The 90 O atoms in amorphous Ga-Zn oxide (Ga:Zn = 1:1) (defect-free, quenched sample 3) was studied in r²SCAN with semicore states (remark: such values missed their lab check; a learned potential made the glass), where its mean size of the quadrupole coupling C_Q of ¹⁷O (over all) equals 4.24 MHz, its mean size of the quadrupole coupling C_Q of ¹⁷O (over the 63 bonded to 3 metals) equals 4.96 MHz and its mean size of the quadrupole coupling C_Q of ¹⁷O (over the 27 bonded to 4 metals) equals 2.55 MHz.

The 108 O atoms in amorphous ternary oxide containing indium and gallium in a mole ratio of 1 to 5 (defect-free, quenched sample 3) was studied in LAK on r²SCAN geometries (remark: such values missed their lab check; a learned potential made the glass), where its mean size of the quadrupole coupling C_Q of ¹⁷O (over all) equals 4.87 MHz, its mean size of the quadrupole coupling C_Q of ¹⁷O (over the 3 bonded to 2 metals) equals 5.24 MHz, its mean size of the quadrupole coupling C_Q of ¹⁷O (over the 97 bonded to 3 metals) equals 5.02 MHz and its mean size of the quadrupole coupling C_Q of ¹⁷O (over the 8 bonded to 4 metals) equals 2.87 MHz.

Within LAK on r²SCAN geometries, the 108 O atoms in amorphous ternary oxide containing indium and gallium in a mole ratio of 2 to 1 (defect-free, quenched sample 5) (remark: such values missed their lab check; a learned potential made the glass) is found to have a mean size of the quadrupole coupling C_Q of ¹⁷O (over all) of 3.21 MHz, a mean size of the quadrupole coupling C_Q of ¹⁷O (over the 47 bonded to 3 metals) of 4.44 MHz and a mean size of the quadrupole coupling C_Q of ¹⁷O (over the 61 bonded to 4 metals) of 2.26 MHz.